DFT results

At the r²SCAN ΔSCF on r²SCAN+rVV10 geometries level, a surface Ru atom (bonded to 6 Al and 4 Ru, and to Cl of the adsorbate; level with the adsorbate-free surface's top heavy atom; one of 2 alike) beside reacted ClF3 (split into Cl (on Al and Ru), F (on Al and Ru) and 2 × F (on Al)) on bare RuAl(110) (coverage 1.00 per nm²) (remark: its lab check passed, but had no case like this; other products may be lower) shows a core-level Ru 3d5/2 binding-energy shift (relative to the substrate's own line) of -0.13 eV, an initial-state part of the Ru 3d5/2 shift (relative to the substrate's own line) of -0.04 eV and a final-state (screening) part of the Ru 3d5/2 shift (relative to the substrate's own line) of -0.09 eV.